crystal & case & theory & remark & H − H(separated reactants) at 298 K [kJ/mol] \\
\hline
the reactant complex of the gas-phase reaction HfCp2Cl2 + Si(NH2)4 → Hf(NH2)CpCl2 + Si(NH2)3(cyclo[CHCHCHCHCH]) & singlet; second reactant: a molecular model of an amino group; surface modeled: silicon nitride & PW6B95-D3(BJ)//ωB97X-D3(BJ) & not checked against measurements & -35.5 \\
encounter complex in the gas-phase protolytic reaction of Ru(NH₂)₂Cl₂ with NH₃ yielding Ru(NH₂)₃Cl and HCl & spin singlet & r2SCAN-D4//ωB97X-D3(BJ) & not checked against measurements & -130.2 \\
encounter complex in the gas-phase protolytic reaction of W(NH₂)₂Cl₄ with NH₃ yielding W(NH₂)₃Cl₃ and HCl & spin singlet & PW6B95-D3(BJ)//ωB97X-D3(BJ) & not checked against measurements & -56.0 \\